A $\mathrm{Na_{In}}$ center in fluorite-type PtIn$_{2}$ (substitution level 1/16) was studied in SCAN (remark: doubtful: it includes the strain energy of another functional's geometry), where its substitution energy equals 0.5 eV.

A $\mathrm{Mg_{Sn}}$ center in fluorite-type PtSn$_{2}$ [Fm$\bar{3}$m, #225] (substitution level 1/16) was studied in DFT-PBEsol (remark: doubtful), where its substitution energy equals -0.8 eV.

Within optB88-vdW, a $\mathrm{Fe_{Ta}}$ center in 2Ha-TaSe$_{2}$ (substitution level 1/8) (remark: doubtful: it includes the strain energy of another functional's geometry) is found to have a substitution energy of 1.4 eV.

Within MS-PBEl, a $\mathrm{Ge_{Si}}$ center in TaCoSi [Pnma, #62] (substitution level 1/8) (remark: doubtful: it includes the strain energy of another functional's geometry) is found to have a substitution energy of 0.6 eV.

Si substituting for Al (next to 5 Al, 2 Rh and 2 Ti) in Ti2RhCuAl8 [P4/mmm] (1 in 16) was studied in DFT-PBEsol, where its substitution energy equals -0.5 eV.

A $\mathrm{Na_{Sr}}$ center in Sr$_{2}$Pd$_{4}$GeAs$_{3}$ [C222, #21] (substitution level 1/6) was studied in DFT-r2SCAN, where its substitution energy equals 2.0 eV.

A $\mathrm{Sc_{La}}$ center in LiLa$_{2}$FeO$_{6}$ [R$\bar{3}$, #148] (substitution level 1/8) was studied in DFT-r2SCAN (remark: not the ground state), where its substitution energy equals 1.5 eV.

Within r²SCAN+SOC, a $\mathrm{Pb_{Ga}}$ center in MgIr$_{4}$Zn$_{2}$Ga [P4/mmm, #123] (substitution level 1/4) (remark: doubtful: it includes the strain energy of another functional's geometry) is found to have a substitution energy of 2.4 eV.